Simulation summary

magnesium indium sulfide (P1̄, triclinic) by r2SCAN+rVV10 → calculated bandgap in the monolayer limit 2.43 eV, calculated monolayer direct band gap 2.54 eV
Bi2SnTe4 (R-3m) by HSE06 → calculated bandgap in the monolayer limit 1.09 eV
Pb₃SnBr₈ (R3̄m, rhombohedral) by HSE06 → calculated bandgap in the monolayer limit 3.06 eV
Ba2PoI2 (P-3m1) by HSE06 → calculated bandgap in the monolayer limit 3.24 eV
MnGa₂Cl₈ (Pc, monoclinic) by HSE06 → calculated bandgap in the monolayer limit 5.33 eV
Ba₂AuAl (R3m, rhombohedral) by r2SCAN+rVV10 → calculated bandgap in the monolayer limit 0.00 eV
CaMn₃Br₈ (R3̄m, rhombohedral) by HSE06 → calculated bandgap in the monolayer limit 4.42 eV
BaScAs (P4/nmm) by r2SCAN+rVV10 → calculated bandgap in the monolayer limit 0.00 eV
Sr₂SeCl₂ (R3̄m, rhombohedral) by HSE06 → calculated bandgap in the monolayer limit 4.55 eV
titanium diselenide (P3̄m1, trigonal) by r2SCAN+rVV10 → calculated bandgap in the monolayer limit 0.00 eV
Y₂GeCl₂ (P3̄m1, trigonal) by HSE06 → calculated bandgap in the monolayer limit 0.55 eV
C₁₂H₈MnN₈ (P2₁, monoclinic) by HSE06 → calculated bandgap in the monolayer limit 3.24 eV
Ni₂MnBr₆ (C2/m, monoclinic) by HSE06 → calculated bandgap in the monolayer limit 3.07 eV
niobium trisulfide (P2₁/c, monoclinic) by r2SCAN+rVV10 → calculated bandgap in the monolayer limit 0.64 eV, calculated monolayer direct band gap 0.94 eV
GaSe (P-6m2) by HSE06 → calculated bandgap in the monolayer limit 2.98 eV
HgSb₂Se₂Cl₂ (C2/m, monoclinic) by HSE06 → calculated bandgap in the monolayer limit 1.35 eV
Ba₂SrPt (Cmcm, orthorhombic) by r2SCAN+rVV10 → calculated bandgap in the monolayer limit 0.00 eV
MgSc₂I₆ (C2/m, monoclinic) by HSE06 → calculated bandgap in the monolayer limit 0.46 eV
NiCrSe₄ (C2/m, monoclinic) by r2SCAN+rVV10 → calculated bandgap in the monolayer limit 0.00 eV
YInTe3 (Ama2) by HSE06 → calculated bandgap in the monolayer limit 1.61 eV
LuAgP2S6 (P-31c) by HSE06 → calculated bandgap in the monolayer limit 3.40 eV
MgCo5MnO12 (P1) by HSE06 → calculated bandgap in the monolayer limit 2.51 eV
NaNb₂PS₁₀ (C2/c, monoclinic) by HSE06 → calculated bandgap in the monolayer limit 2.58 eV
tungsten disulfide (P6₃/mmc, hexagonal) by r2SCAN+rVV10 → calculated bandgap in the monolayer limit 1.97 eV, calculated single-layer band gap including spin-orbit interaction 1.71 eV